DFT results

Li2TaNbO6 (R-3), +3.6% biaxial strain in the (0001) plane; MACE-MPA-0 (machine-learned potential); strain energy per atom: 20.42 meV per atom; average in-plane stress (σxx + σyy)/2 (tensile > 0): 7.739 GPa
LiOH (R3m); GW (G0W0 from PBE); calculated VBM–CBM gap: 7.85 eV
rhombohedral AlGa5N6 (R3), -2.4% isotropic strain within the (0001) plane; r2SCAN+rVV10; hole conductivity effective mass (directional harmonic mean): 0.549 mₑ; strain energy per atom: 19.74 meV per atom; average in-plane stress (σxx + σyy)/2 (tensile > 0): -12.00 GPa
hexagonal NbSbBr (P-6m2), -0.5% isotropic strain within the (0001) plane; rev-vdW-DF2; DOS within ~0.2 eV of EF: 0.691 states/eV per atom; strain energy per atom: 0.599 meV per atom; average in-plane stress (σxx + σyy)/2 (tensile > 0): -0.685 GPa
high tridymite (silica), +1.6% uniaxial strain parallel to [0001]; GGA-PBEsol; lattice parameter along the a axis: 5.237 Å; lattice parameter c: 8.720 Å; calculated density: 1.927 g cm⁻³; mean NN distance: 1.613 Å; distance from oxygen to the closest atom in its first coordination shell: 1.612 Å; distance from oxygen to the furthest atom in its first coordination sphere: 1.621 Å [expt.: unstrained SiO2 (high tridymite, P63/mmc): a = 5.03, c = 8.22 Å (high-temperature form), density = 2.2 g/cm³ (high-temperature form)]
trigonal PtSnTe4 (P-3m1); LDA; average volume per atom: 26.9 Å³ per atom
CuCdGaO3 (P3m1), at 4 GPa; AM05+U; average volume per atom: 10.7 Å³ per atom
Hg3S2Se (P-3m1); GGA-PBEsol; lowest Γ-point phonon frequency excluding acoustic modes (imaginary reported as negative): -101.1 cm-1
monoclinic Ge2SiN4 (P2_1/m), +2.4% (001) biaxial strain, out-of-plane dimension fixed; LDA; mean NN distance: 1.793 Å; distance from germanium to the closest atom in its first coordination shell: 1.842 Å; distance from germanium to the furthest atom in its first coordination sphere: 1.871 Å
trigonal SrAs2O6 (P-31m), at 8 GPa; LDA (remark: without LO-TO splitting); highest phonon wavenumber at q = 0 (without LO–TO splitting): 782 cm-1
CsCl-type SiRu (Pm-3m); PET-MAD-S 1.6 (machine-learned potential); average volume per atom: 12.4 Å³ per atom
rhombohedral GeSiC2 (R3m); SevenNet-l3i5 (machine-learned potential); elastic constant C44: 105.0 GPa